{"compound": "AlSb (aluminium antimonide)", "space_group": "F-43m, No. 216", "system": "primary Sb recoil, single 14.3 eV recoil along [0.32 -0.48 1] in a 144-atom cell at 0 K, 4-fold Al coordination, launched 26° from the vector to a bonded neighbour, initial line of flight passing 1.2 Å from the Al atom 2.4 Å ahead", "method": "PBEsol on r2SCAN geometries", "remark": "not checked against measurements", "highest potential energy of any trajectory frame, referenced to the ideal crystal [eV]": 9.65}